crystal; case; theory; remark; initial-state O 1s binding-energy shift (relative to its element's mean in the defect-free film) [eV]; initial-state O 1s binding-energy shift (relative to the same atom without the defect) [eV]
amorphous phase of InGaZnO4 (270 K/ps quench); "O atom (bonded to 1 In, 1 Ga and 2 Zn; 2.97 Å from the defect) at an O vacancy holding two H (charge 0; as two H on metals; the missing O was bonded to 1 In, 1 Ga and 2 Zn; nearest metals Ga at 1.9 Å, Zn at 2.1 Å, Zn at 3.1 Å, In at 3.3 Å and In at 3.4 Å)"; DFT-r2SCAN; "not checked against measurements; a learned potential made the glass; includes a lasting rearrangement of the glass; with the core hole its sign may differ"; -0.06; 0.06